Calculations on gaseous Al(hmds)(C7H13N)H2 (C7H13N has SMILES C1CN2CCC1CC2) (from the crystal with space group P21/c, 4 formula units per primitive cell, hypothetical packing copied from the Ga analogue) with rev-vdW-DF2 yield an electric dipole moment of 6.04 D and a mean Al-N bond length of 1.959 Å.
With rev-vdW-DF2//PBE0-D3(BJ), we obtain for the gas-phase reaction CH3CHO → CH3CO + H (remark: not checked against measurements) a molar reaction enthalpy at 298 K of 366.6 kJ/mol.
With ωB97M-V//ωB97X-D3(BJ), we obtain for the fragmentation pathway [C₂H₅Br]⁺ → CH₃CHBr + [H]⁺ (gas phase) (parent molecule: bromoethane) (remark: not checked against measurements) an energy of dissociation at 0 K of 7.50 eV.
With ωB97M-V//PBE0-D3(BJ), we obtain for the gas-phase reaction Al(N(CH3)2)2(MeCp) → AlH(N(CH3)2)(MeCp) + CH3NCH2 (remark: this method missed its lab check on main-group barriers) an activation enthalpy of an individual reaction step at 298 K of 179.4 kJ/mol.
Calculations on the aqueous oxidation of the Ge-Si bond of GeH(SiH3)(OH)-SiH3 (a cluster model of SiGe) by H2O2 (3 further explicit waters, etchant at 1 mol/L, multistep oxidation) with ωB97M-V/SMD//B3LYP-D4 (remark: this method missed its lab check; the change with temperature is unreliable; ωB97M-V's barriers for Ge and SiGe are far above those from measured etch rates) yield a ΔG‡(80 °C, largest rise from reactants or any earlier minimum) of 97.6 kJ/mol and a log₁₀(k_TST/s⁻¹) per bond (80 °C, [etchant] = 1 M) of -1.6.
With rev-vdW-DF2, we obtain for AlCl adsorbed on Mo(111) (remark: this method missed its lab check on binding energies; some starts fell apart, so it may be short-lived) an adsorption free energy in the harmonic approximation at 200 °C and 10 Pa of -2.32 eV, an adsorption free energy in the harmonic approximation at 300 °C and 10 Pa of -2.08 eV and an adsorption free energy in the harmonic approximation at 400 °C and 10 Pa of -1.84 eV.
Calculations on an Al interstitial in orthorhombic tantalum(V) nitride (using elemental reference phases for the atomic chemical potentials) with HSE (remark: a lower state may be missing; not checked against measurements) yield a defect formation energy at mid-gap of -1.95 eV, a ground-state defect charge for EF − EV = Eg/2 of 3 e and a defect formation energy at the valence band maximum (q = +3) of -5.36 eV.
With optB88-vdW//rev-vdW-DF2, we obtain for the reaction Si(CH3)(OC(CH3)(CHC(CH3)(O)))* → SiOC(CH3)(CHC(CH3)(O))* + CH3* on Ru(0001) (remark: the same calculation in rev-vdW-DF2 missed its lab check) an activation barrier relative to the adsorbed reactant of 1.47 eV.
Calculations on the reaction SiH2Cl2(g) → SiH2Cl* + Cl* (dissociative adsorption) at the two atoms of one dimer (bare Si and bare Si) on H-terminated Si₀.₅Ge₀.₅(001)-(2×1) apart from the reaction site, pseudomorphically strained to Si (−2.0%) (2.36 nm² simulation cell) with r2SCAN+rVV10 (remark: this method missed its lab check on barriers; one random arrangement of the alloy) yield an activation energy from the adsorbed state of 0.07 eV, a saddle-point energy relative to the separated reactants of -0.32 eV, a reverse barrier of 2.06 eV and an overall activation energy, largest rise from any state to a later one of 0.07 eV.
Calculations on HfI₄ on OH-terminated 4H-SiC(0001), all top-layer Si dangling bonds capped by OH (adsorbed as the whole molecule, 1.02 per square nanometre) with RPBE-D3//r2SCAN+rVV10 (remark: not checked against measurements; an idealized termination) yield an Ead (negative values indicate attraction to the surface) of -0.28 eV.
With r2SCAN-D4//PBE0-D3(BJ), we obtain for gaseous Ni(dmap)2 (dmap: 1-dimethylamino-2-propoxo) (remark: a ground state's spin is unsure) a triplet energy relative to the singlet state of 21.9 kJ/mol.
Calculations on a Zn atom (in C2H5Zn; bonded to C, and to 3 N and Si of the surface) of reacted ZnEt2 (split into C2H5Zn (on N and Si) and C2H5 (on Si)) on β-Si₃N₄ (0001) surface without adsorbates (at a coverage of 0.67/nm²) with r2SCAN ΔSCF on r2SCAN+rVV10 geometries (remark: not checked against measurements; the surface is metastable, as it has a lower form; other products may be lower) yield an initial-state part of the Zn 2p3/2 shift (relative to Zn bonded to 2 C in gaseous ZnEt2) of 1.30 eV.